Computed values

compound, space group, system, theory, remark, result
a-InGaZnO (In:Ga:Zn = 4:1:1), -, "O atom (bonded to 2 In, 1 Ga and 1 Zn at 1.91 to 2.15 Å), defect-free, quenched sample 2", r²SCAN with semicore states, such values missed their lab check; a learned potential made the glass, ¹⁷O quadrupolar coupling constant C_Q 3.15 MHz
surface reaction NH₂* + O* ⟶ NH* + OH* on the Ir(111) slab, -, -, rev-vdW-DF2, -, "breaking N-H bond distance at the TS 1.34 angstrom; H–O distance in the transition state, forming bond 1.20 angstrom; modulus of the imaginary harmonic frequency of the transition structure on a rigid slab 1316 cm^-1; net adsorbate charge at the transition state from Bader analysis -0.93 e; change in forward activation energy on including zero-point energy -0.15 eV"
the Σ13 (31-40)[0001] symmetric tilt grain boundary in hcp Re, -, -, r²SCAN + Landauer transport, this method missed its lab check, specific resistance (resistance × area) 1.75 fΩ m²; mean electron reflectance 66.1 %; ballistic Landauer conductance per unit area 0.3770 ×10¹⁵ S/m²
PdSi, "Pnma, #62", stoichiometric crystal, RPBE + transition-state theory with r²SCAN vibrations, the same calculation in r2SCAN missed its lab check on diffusion in compounds; a lower path may exist, "diffusion activation energy Q of Pd along [010] for net transport, not tracer diffusion, at 300 °C 2.10 eV; log10 of the mass-transport (non-tracer) diffusion coefficient of Pd along the b axis in cm²/s at 100 °C -30.0; log10 of the mass-transport (non-tracer) diffusion coefficient of Pd along the b axis in cm²/s at 300 °C -20.1; log10 of the mass-transport (non-tracer) diffusion coefficient of Pd along the b axis in cm²/s at 400 °C -17.4"
SiH2I2 adsorbed on Co/Si-terminated CoSi2(110), -, -, RPBE//rev-vdW-DF2, the same calculation in rev-vdW-DF2 missed its lab check, "E_ad (negative = bound) 0.03 eV; reaction energy to form it from the gases HI, SiH₄ and H₂ -1.20 eV"
bare W(110), -, "AlCl3 adsorbed, 1.13 nm² cell", r²SCAN+rVV10, -, "adsorption energy of the intact molecule, negative when bound -2.72 eV"
"HCl/Si(100) at a coverage of 5.1 HCl per nm², starting from the clean p(2×2) buckled-dimer surface", -, 1.18 nm² cell, r²SCAN+rVV10, "a rebuilt layer, which a real surface needn't reach; from a provisional projection", "mean ICOHP of the intact Si–Si back bonds before modification, for surface Si bonded to 1 Cl of the added atoms -5.59 eV; avg. ICOHP (Si–Si back bonds, intact), after modification, surface Si bound to 1 added Cl -5.32 eV"
free pair of neutral cesium and bismuth atoms, -, "lowest electronic state found, head-on collision, by centre-of-mass energy", scalar-relativistic PBE0, not checked against measurements, closest-approach distance at 300 eV 1.071 angstrom; closest-approach distance at 1000 eV 0.798 angstrom; closest-approach distance at 3000 eV 0.584 angstrom
LiIrAl₂, "Fm3̄m, #225", "averaged over orientations, single crystal with fully diffuse surfaces", RPBE + a Boltzmann size-effect model, not checked against measurements; its bulk resistivity comes from a calculation that missed its lab check, "295 K resistivity of a square nanowire, 5 nm × 5 nm cross-section 27.6 μΩ·cm; 295 K resistivity of a square nanowire, 10 nm × 10 nm cross-section 18.9 μΩ·cm; 295 K resistivity of a square nanowire, 20 nm × 20 nm cross-section 14.5 μΩ·cm; 295 K resistivity of a square nanowire, 50 nm × 50 nm cross-section 11.9 μΩ·cm"
TiC, "Fm3̄m, #225", "Cu dissolved, rich limits set by the pure elements or spontaneous vacancies, ignoring other compounds", PBEsol on r²SCAN geometries, the same calculation in r2SCAN missed its lab check, "activation energy for C-vacancy-mediated diffusion at equilibrium under Ti-rich conditions, referenced to the most stable site 2.55 eV; activation energy for C-vacancy-mediated diffusion at equilibrium under C-rich conditions, referenced to the most stable site 3.21 eV"
orthorhombic Hf0.5Zr0.5O2 between TiN(111) electrodes with 5.6 more O per nm², -, added O atom (bonded to 4 Ti at 1.91 to 2.00 Å; 2.6 Å into the electrode from the electrode's outer plane that the polarization points towards) at interstitial O (2.6 Å into the electrode from the electrode's outer plane that the polarization points towards) in a stack, r²SCAN ΔSCF, atoms' shifts narrowly missed their lab check; one small model of the interface; the oxide has a head-to-head domain wall, Fermi-level-referenced O 1s binding energy (calibrated with one measured line) 530.21 eV
α-Al₂O₃(0001) slab with a fluorinated surface holding 10.2 F per nm², -, "top Al atom (originally bonded to 3 F and 3 O) carrying 1 H (the surface has 1 F fewer), in a rebuilt form of the surface, 1.37 nm² cell", r²SCAN+rVV10, "a state may be metastable; the starting site has a lower form; the surface has many rebuilt forms, and lower ones may exist", Bader atomic charge of Al 2.53 e; outward movement of the Al atom 0.06 angstrom; shortest bond distance from the Al atom to the surface 1.91 angstrom; number of remaining Al–surface bonds 5
3-ML H-MoTe₂ with AbA/CaC/AbA interlayer registry, -, "sites lettered from the bottom, anions in capitals, doped by two symmetric gates, carriers at 300 K, atoms held fixed, steps are vacuum above minus below, each extrapolated to the plane midway between the outermost atoms", LDA, the same calculation in r2SCAN+rVV10 missed its lab check, electrostatic potential difference across the stack at a hole concentration of 3×10¹³ cm⁻² 0.0 mV; electrostatic potential difference across the stack at a hole concentration of 1×10¹³ cm⁻² 0.0 mV; electrostatic potential difference across the stack at a hole concentration of 0.3×10¹³ cm⁻² 0.0 mV; electrostatic potential jump in the absence of free carriers 0.0 mV; ΔV at n_e = 0.3×10¹³ cm⁻² 0.0 mV; ΔV at n_e = 1×10¹³ cm⁻² 0.0 mV
reaction HMe-amd* → Me-amd* + H* on Al/Rh-terminated RhAl(110), -, "HMe-amd: N,N'-dimethylacetamidine, Me-amd: N,N'-dimethylacetamidinate", harmonic transition-state theory on optB88-vdW//rev-vdW-DF2, the same calculation in rev-vdW-DF2 missed its lab check on barriers, lg(k_fwd/s⁻¹) at 200 °C 10.9; lg(k_fwd/s⁻¹) at 300 °C 11.6; lg(k_fwd/s⁻¹) at 400 °C 12.0; base-10 logarithm of the per-site reverse rate constant in s⁻¹ at 300 °C and unit coverages 4.5; log₁₀ of the surface reaction probability per collision from the gas phase at 300 °C 0.0
HfZrO₄, "Pc, #7", "(Si_{Hf}–Hᵢ) defect complex, polar orthorhombic phase, Hf and Zr in alternate (001) planes, charge +1, C1 symmetry, local vibrational mode: the highest of 2, mainly a stretch of O-H", RPBE at r²SCAN's lattice, the structure may be metastable in r2SCAN, wave number within the harmonic approximation 3330 cm^-1
[Ru(NH₃)₅(OH)]²⁺ in aqueous solution, -, "octahedral, doublet", B3LYP-D4/C-PCM with no outer waters, -, highest harmonic frequency 3752 cm^-1